First-principles data

According to DFT (r2SCAN), a (010)-oriented Ta2O5 surface in Cmmm, #65 (13.0 Å thin film) has an electron affinity of 4.49 eV. In experiments on Ta2O5 (phase not stated), the electron affinity is 3.3 eV. At the DFT-PBEsol level, a (11-20)-oriented Mg2AsI surface in R3m, #160 (11.0 Å thin film) shows an ionization potential of 4.96 eV. At the DFT (r2SCAN) level, Zn3SSeTe in P3m1, #156 shows a lattice constant a of 4.046 Å and a lattice constant c of 19.91 Å. At the DFT (LDA) level, the (10-10) surface of LiAuSn2 in P-3m1 (11.2 Å film) (remark: doubtful) shows a density of states within about 0.2 eV of the Fermi level of 0.391 states/eV per atom. According to DFT-PBEsol, a (100) film of CoNiCu (about 12 Å thick ({0001} on the underlying hexagonal axes), with Ir for the outermost Co) has a net magnetic moment of 0.43 μB per atom. According to DFT-PBE, Zn2CdCaO4 in Amm2, #38 has a mean electron effective mass of 0.22 electron masses. According to r2SCAN+D3(BJ), Te substituting for S (site 3 of 4) in NbMoS4 in Cm (1 in 24) has a lattice constant a of 12.31 Å, a lattice constant b of 3.276 Å, a lattice constant c of 5.679 Å, a mean distance from the doped site to its 3 nearest neighbours of 2.731 Å and a change in volume per atom of 2.053 %. According to DFT-PBEsol, the (010) surface of TiSi in Cmmm (12.3 Å film) has a density of states within about 0.2 eV of the Fermi level of 0.696 states/eV per atom. According to TPSS, a (100)-oriented SnSiO4 surface in Pmn2_1, #31 (4.4 Å thin film) has an electron affinity of 6.70 eV. According to DFT (LDA), a (001)-oriented rock-salt InTe surface (6.3 Å thin film) has a density of states within about 0.2 eV of the Fermi level of 0.390 states/eV per atom. According to BLYP, a (100)-oriented Fe6Mn surface in C2/m, #12 (8.7 Å thin film) has a density of states within about 0.2 eV of the Fermi level of 1.108 states/eV per atom, a spin polarisation near the Fermi level of 11.42 % and a largest spin moment on one atom of 2.775 μB. At the r2SCAN+D3(BJ) level, NbW3S7Se in P3m1, #156 shows a lattice constant a of 3.223 Å and a lattice constant c of 24.79 Å. At the PET-OMAD-S (machine-learned potential) level, the (11-20) surface of Ti2CN in R-3m (4.5 Å film) shows a surface energy of 3.69 J/m². According to optB88-vdW, a (11-20)-oriented Ge3C surface in P3m1, #156 (5.5 Å thin film) (remark: doubtful) has a density of states within about 0.2 eV of the Fermi level of 0.135 states/eV per atom. According to DFT-PBEsol, an In substitutional on Al in rock-salt AlN (1 of 16 replaced) has a substitution energy of 4.86 eV. At the rev-vdW-DF2 level, a neutral Se vacancy defect (next to 3 Mo) in NbMoSe4 in P-6m2, #187 (24-atom host supercell) shows a mean outward shift of the defect site's first shell of neighbours of -0.027 Å and a largest shift of a host atom of 0.040 Å.